DFT results

- (201)-oriented Al₂TiO₅ surface (Cc): DFT-r2SCAN (remark: may be polar) surface energy 1.79 J/m²